A neutral Zr vacancy in ZrO2 in Pnma (24-atom cell, O-rich) was studied in PBEsol, where its formation energy equals 7.74 eV.
Zn substituting for Sb (Zn_Sb) (site 2 of 2) in GeSb2Se2Te2 in #160 (site fraction 1/8) was studied in SevenNet-0 (machine-learned potential) (remark: doubtful: it includes the strain energy of another functional's geometry), where its substitution energy equals -0.42 eV.
A neutral Se vacancy defect (Vac_Se) (site 3 of 3) in Mo2SSe3 in #156 (cell size N_atoms = 24) was studied in PBE0, where its calculated widest gap near the Fermi level equals 1.233 eV and its calculated gap between filled and empty levels equals 1.233 eV.
RbO(1 0 0) surface in #71 (film thickness 10.4 Å) was studied in WC (remark: doubtful: it includes the strain energy of another functional's geometry), where its surface energy equals 0.41 J/m2.
A freestanding sheet of InSe in #160 (1L) was studied in PBEsol+D3, where its mean electron effective mass equals 0.17 m_e.
ScGaIn2O6 in #146 was studied in MACE-MPA-0 (machine-learned potential), where its elastic constant C44 equals 63.58 GPa, its highest zone-centre vibration of the computed cell equals 597.8 cm⁻¹, its Poisson's ratio (Hill average) equals 0.315, its longitudinal speed of sound in a polycrystal equals 6.411 km/s, its transverse speed of sound in a polycrystal equals 3.333 km/s and its elastic Debye temperature equals 484.0 K.
Pb2STe(11-20) surface in #166 (film thickness 4.4 Å) was studied in PBEsol, where its surface energy equals 0.25 J/m2.
hcp Ge(0001) surface in #194 (film thickness 5.0 Å) was studied in LDA, where its density of states within about 0.2 eV of the Fermi level equals 0.277 states/eV per atom.
The (100) surface of Sr4CuCoN4 in C2/m (12.4 Å film) was studied in PBEsol (remark: doubtful: the gap is so narrow that the bands may be crossed or inverted), where its calculated smallest direct gap equals 0.176 eV.
Sn substituting for Al (Sn_Al) (next to 6 Al and 6 Cu) in η2-AlCu (site fraction 1/15) was studied in PBEsol, where its lattice constant a equals 12.04 Å, its lattice constant b equals 4.080 Å, its lattice constant c equals 6.893 Å, its mean distance from the doped site to its 12 nearest neighbours equals 2.772 Å and its change in volume per atom equals 2.145 %.
Within PBE, Ca4AsSbO(1 0 0) surface in #107 (film thickness 9.1 Å) is found to have an ionization energy of 2.78 eV.
Within r²SCAN, Ti3TaAl8 in #8 is found to have a density of states within about 0.4 eV of the Fermi level of 0.393 states/eV per atom.
FeCoPtPdNi8 in #6 was studied in revPBE, where its density of states within about 0.4 eV of the Fermi level equals 1.224 states/eV per atom, its spin polarisation near the Fermi level equals -65.67 % and its largest spin moment on one atom equals 3.033 μB.
Cd2SeS in #115 was studied in Stillinger-Weber (force field), where its volume equals 26.2 Å³/atom.
Within r²SCAN, Cl substituting for N (Cl_N) (site 2 of 2) in Zr2NbCN2 in #44 (site fraction 1/10) is found to have a density of states within about 0.4 eV of the Fermi level of 0.344 states/eV per atom.
ZrTiC2(1 1 0) surface in #123 (film thickness 9.1 Å) was studied in PBE, where its mean distance to the nearest neighbour equals 2.192 Å, its distance between the film's outermost nuclei equals 6.904 Å and its shortest distance between two atoms equals 2.077 Å.
YNi2Pt3 in #65 was studied in PBEsol, where its mean distance from Pt to its 6 nearest neighbours equals 2.590 Å.
Within PBE, Zr substituting for Hf (Zr_Hf) (site 2 of 2) in Hf3Ti3O in #8 (16.7% Zr substitution) is found to have a density of states within about 0.4 eV of the Fermi level of 0.883 states/eV per atom.
ZrGeO4(1 0 0) surface in #65 (film thickness 13.1 Å) was studied in PBEsol, where its electron affinity equals 6.63 eV.
Within PBE0@PBE, a sheet of 1T-HfSe2 in P-3m1 (2 layers) is found to have an electron affinity of 4.38 eV.
HfTi3O8 in #12 was studied in SevenNet-l3i5+D3(BJ) (machine-learned potential), where its formation energy equals -3.17 eV/atom.
Within LDA, K2LiP in Cmcm is found to have a volume of 26.2 Å³/atom.
Within rev-vdW-DF2, TiPdSi2(0 1 0) surface in #11 (film thickness 7.0 Å) is found to have a density of states within about 0.2 eV of the Fermi level of 0.609 states/eV per atom.
Within mBJ, Mn substituting for Zn (Mn_Zn) in Zn2SSe in #115 (25% Mn substitution) is found to have a net spin moment of the cell of 5 μB and a largest spin moment on one atom of 4.386 μB.